DFT results

| Formula | Symmetry | Theory | E above hull [meV atom⁻¹] | Cohesive energy of the solid [eV atom⁻¹] | Calculated density [g/cm3] |
|---|---|---|---|---|---|
| C$_{3}$H$_{7}$NO$_{4}$ | Pna2$_{1}$ | r²SCAN+rVV10 | 410 | 4.16 | 1.55 |